DFT results

r2SCAN+U+rVV10 predicts that FeMnRb2Cl6 in No. 71 has an average Rb Bader charge of 0.88 e, an average Mn Bader charge of 1.47 e, an average Fe Bader charge of 1.38 e and an average Cl Bader charge of -0.77 e.